Simulation summary

| compound | case | method | remark | activation enthalpy at 298 K (from separated reactants, doublet path) [kJ/mol] |
|---|---|---|---|---|
| gas-phase abstraction Sc(acac)3 + OH → Sc(CH3C(O)CHC(CH2)O)(acac)2 + H2O | acac: acetylacetonate | PW6B95-D3(BJ)//ωB97X-D3(BJ) | the same calculation in ωB97M-V missed its lab check on activation energies | -22.9 |